{"compound": "initially bare diamond(100), with symmetric dimers (2×1), after adsorbing 15.8 HF per nm²", "system": "1.01 nm² cell", "method": "RPBE//r2SCAN+rVV10", "remark": "r2SCAN+rVV10 missed its lab check on level shifts; r2SCAN+rVV10's magnetism here may be an artefact", "vacuum-level shift ΔE_vac from the unmodified surface, with the slab-interior potential as reference [eV]": 0.07}
{"compound": "fluorinated anatase TiO2(101), with 5.2 terminal F and 5.2 bridging F per nm², after adsorbing 5.2 HF per nm²", "system": "cell area 1.16 nm²", "method": "rev-vdW-DF2//r2SCAN+rVV10", "remark": "a rebuilt layer, which a real surface needn't reach", "vacuum-level shift ΔE_vac from the unmodified surface, with the slab-interior potential as reference [eV]": -0.40}